Formula  Case  Theory  Remark  Ta 4f7/2 chemical shift referenced to the substrate's own Ta 4f7/2 line [eV]  Ta 4f7/2 core-level shift excluding final-state screening, relative to the same line of the substrate [eV]  Ta 4f7/2 XPS shift due to final-state effects, measured from the substrate's own peak [eV]
TaN(100) (cubic, clean, distorted)  surface Ta atom (bonded to 5 N, and to N of the adsorbate; 0.5 Å below the adsorbate-free surface's top heavy atom) beside reacted SiMe3(NHSiMe3) (split into C3H10NSi (on Ta) and C3H9Si (on Ta)), coverage 0.65 per nm²  r2SCAN ΔSCF on r2SCAN+rVV10 geometries  its lab check passed, but had no case like this; the thin slab distorts; the surface is metastable, as it has a lower form; the slab is probably too thin, so it may be 0.4 eV off; other products may be lower  0.09  -0.01  0.10